First-principles data

As measured, SiO2 (P3221) has a formation enthalpy of -910.94 kJ/mol, or -3.1471 eV/atom (alpha, 298 K). alpha-quartz SiO2 (P3221) was studied in DFT (LDA), where its ΔE_f equals -3.15 eV/atom.
Within DFT-PBE, InB4P5 (Cm) is found to have a ΔE_f of -0.15 eV/atom.
Within SevenNet-0 (machine-learned potential), ZrMoN2 (P-6m2) is found to have a ΔE_f of -1.00 eV/atom.
Within DFT-PBE, Sb7GaP4As4 (Pmm2) is found to have a ΔE_f of 0.05 eV/atom.